{"compound": "MgZnO2 (Pmc2₁) with 6.25% W substitution for Zn (1.3×10²¹ cm⁻³)", "system": "ordered alloy, periodic array of neutral dopants, at the undoped r2SCAN lattice, site symmetry 1, no spin-orbit coupling", "method": "HSE06 on r²SCAN geometries", "remark": "not checked against measurements; another form is close in energy, and other methods may prefer it", "calculated mean energy of the second-lowest majority-spin W d level in the gap (above the valence band edge) [eV]": 2.44, "calculated bottom of the second-lowest majority-spin W d level in the gap (above the valence band edge) [eV]": 2.42, "calculated top of the second-lowest majority-spin W d level in the gap (above the valence band edge) [eV]": 2.48, "filling of the second-lowest majority-spin W d level in the gap [%]": 100, "share on W of the second-lowest majority-spin W d level in the gap [%]": 31}